DFT results

With r2SCAN+rVV10//rev-vdW-DF2, we obtain for gaseous Zn2(C8H18NO)2(Et)2 in the saturated vapor over solid Zn2(C8H18NO)2(Et)2 (C8H18NO has SMILES CC(CC(C)(C)[O-])N(C)C) (molecular crystal, SG P-1, 1 f.u./primitive cell) (remark: the same calculation in rev-vdW-DF2 missed its lab check on differences between like compounds; melting and decomposition are ignored) a mole fraction (at the temperature where the vapor pressure is 1 Torr) of 1.
With optB88-vdW//rev-vdW-DF2, we obtain for CO adsorbed on the Pt (111) facet (remark: the same calculation in rev-vdW-DF2 missed its lab check on binding energies) a harmonic free energy of adsorption at 10 Pa (200 °C) of -0.64 eV, a harmonic free energy of adsorption at 10 Pa (300 °C) of -0.40 eV and a harmonic free energy of adsorption at 10 Pa (400 °C) of -0.16 eV.
With HISS, we obtain for the point defect Ca_Al in wurtzite AlN (net magnetization 2 μB (q = +1), 1 μB (q = 0)) (remark: this method missed its lab check) a transition level above valence band (+1/0) of 0.91 eV and a transition level below conduction band (+1/0) of 5.71 eV.
With rev-vdW-DF2//r2SCAN+rVV10, we obtain for the reaction [C4H12NSi]* + RuCpEt(CO)2 → [C4H12NSi]Ru(C5H5)Et(CO)* + CO (RuCpEt(CO)2 = dicarbonyl(cyclopentadienyl)(ethyl)ruthenium) at a full inhibitor layer of bis(dimethylamino)dimethylsilane (bound by SiMe2(NMe2)2 + H* → SiC4H12N* + C2H7N; 0.7 per nm²) on methyl-functionalized amorphous SiO2 (model of SiOCH) with 2.8 Si-CH3/nm² and 1.4 OH/nm² (1.45 nm² periodic slab model) (remark: not checked against measurements; one patch of a glass that a learned potential made; the slab may have a lower form) a reaction energy (from the separated reactants to the adsorbed products) of 1.31 eV and a reaction energy (from the separated reactants to the separated products) of 1.31 eV.
With r²SCAN, we obtain for P at the bcc Mo Σ9 (221)[1-10] symmetric tilt GB (most stable site, solute coverage of 1 atom per 0.89 nm²) a shortest P-Mo distance from the solute of 2.35 Å, a Bader charge of the P solute of -1.14 e and a Voronoi volume of the P solute of 13.9 Å³.
Calculations on the point defect Ca_Pb in orthorhombic PbZrO3 (Wyckoff position 4h, coordinated by 8 O at 2.73 Å on average) with r²SCAN (remark: this charge state isn't settled) yield a Bader charge of the Ca atom (defect charge 0) of 1.63 e and a Bader charge of the Ca atom (defect charge -2) of 1.61 e.
With LAK on r2SCAN geometries, we obtain for an O atom (bonded to 1 In and 2 Ga; 3.97 Å from the defect) at interstitial H (charge -1; as a hydroxyl; nearest metals Zn at 2.4 Å, Ga at 2.5 Å, In at 2.5 Å, In at 3.0 Å and Ga at 3.2 Å) in amorphous InGaZnO_x (In/Ga/Zn molar ratio 2/2/1) (remark: such values missed their lab check; a learned potential made the glass; it may ionize in a larger cell; metals trap two of the electrons, and in HSE06 such forms are almost never as stable as charge +1) a quadrupole coupling C_Q of ¹⁷O of 5.33 MHz.
Calculations on the surface step SiHCl2(ads) → SiCl2(ads) + H(ads) on CsCl-structured RuSi(110) with mixed Ru/Si termination with RPBE//rev-vdW-DF2 yield an activation barrier from the adsorbed reactant of 0.50 eV.
With r2SCAN-D4//PBE0-D3(BJ), we obtain for the gas-phase reaction AsEt3 → AsHEt2 + C2H4 (remark: not checked against measurements) an activation enthalpy at 298 K (one step) of 245.7 kJ/mol.
With rev-vdW-DF2, we obtain for the reaction Ni(CH3N(CH3)CH2CHN(CH3)CH3)Cl2* → NiCl2* + CH3N(CH3)CH2CHN(CH3)CH3* on Ni-terminated δ-Ni2Si(100) (axes b < a < c) (remark: this method missed its lab check; the barrier may be far too high, as the path may not begin at the reactant's lowest pose) an activation barrier from the adsorbed reactant of 0.50 eV.
Calculations on an O vacancy near the interface of m-HfO2(001) on a-SiO2 (2.0 Å from interface 1 in a-SiO2, coordinated by 2 Si) with TASK (remark: one site in one model; a nearby site is lower; a lower state of another sort isn't counted; the same calculation in HSE06 missed its lab check) yield an effective correlation energy U (charge +1) of -0.26 eV.
Calculations on the electron-induced heterolytic cleavage SiH(NiPr2) → Si(NiPr2)⁺ + H⁻ in the gas phase with B2GP-PLYP-D3(BJ)//ωB97X-D3(BJ) (remark: not checked against measurements) yield a thermochemical threshold energy at 0 K of 8.44 eV.